| Formula | Symmetry | System | Method | Remark | Result |
|---|---|---|---|---|---|
| tetragonal ordered HgSn0.5Si0.5As2(100) surface | I-4 | film thickness 6.0 Å | HSE06 | - | calculated smallest direct gap 1.597 eV |
| dittmarite-type KH2MnPO5(100) surface | - | film thickness 8.5 Å | GGA-PBEsol | not the ground state | magnetic moment 0.50 μB/atom |
| tetragonal Ni4Pt5Fe4(101) surface | I4/m | film thickness 3.4 Å | EAM (force field) | - | surface energy 2.75 J/m2 |
| tetragonal Al2Pt2Ba(100) surface | I4/mmm | film thickness 8.5 Å | r2SCAN+D3(BJ)+SOC | doubtful: it includes the strain energy of another functional's geometry | surface energy 1.29 J/m2 |
| trigonal ordered MgSe0.5Te0.5(11-20) surface | P3m1 | film thickness 8.8 Å | HISS | - | calculated band gap 3.77 eV |
| Sr3PbO4 | Pm-3m | - | LDA | doubtful: it includes the strain energy of another functional's geometry | formation energy -2.63 eV/atom |
| trigonal Al2CeGe2 | P-3m1 | neutral Ce vacancy (VCe), 30-atom simulation cell, with respect to the elemental phases | GGA-PBEsol | doubtful | formation energy 2.56 eV |
| ilmenite-type zinc metasilicate(11-20) surface | - | film thickness 7.1 Å | HSE06 | - | electron affinity 3.38 eV |
| orthorhombic Mo6W5Ta | Immm | neutral Mo-on-W antisite (MoW) (site 2 of 3), 24-site supercell | r²SCAN | - | mean outward shift of the defect site's first shell of neighbours -0.002 Å; largest shift of a host atom 0.003 Å |
| FeCo4Ni | P3m1 | (11-20) surface, 7.4 Å film | GGA-PBEsol | - | magnetic moment 1.68 μB/atom |
| Ba2Nb2O7 | P21 | Cs substituting for Ba (12-fold site), 1 in 8 | r²SCAN | - | mean distance from the doped site to its 12 nearest neighbours 3.231 Å |
| triclinic AuMgSe2O6 | P-1 | - | r2SCAN-L | - | density of states within about 0.4 eV of the Fermi level 0.203 states/eV per atom |
| tetragonal Ga7Pt2Sc | I4/mmm | - | r2SCAN+SOC | - | density of states within about 0.4 eV of the Fermi level 0.263 states/eV per atom |
| BaAlBO3F2 | P63/m | neutral O vacancy, 48-atom cell, from the pure elements | r²SCAN | - | formation energy 6.50 eV |
| orthorhombic HfCa2O4 | Pbam | Bi-on-Hf substitution (BiHf), 1-in-4 replacement | AM05 | doubtful: it includes the strain energy of another functional's geometry | substitution energy 8.26 eV |
| tetragonal Rh2Ti2Y | I4/mmm | - | PET-OMAD-S (machine-learned potential) | - | shear modulus (Hill average) 29.19 GPa; Young's modulus (Hill average) 81.31 GPa; elastic constant C11 159.6 GPa; elastic constant C12 113.6 GPa; elastic constant C13 111.8 GPa; elastic constant C33 147.7 GPa |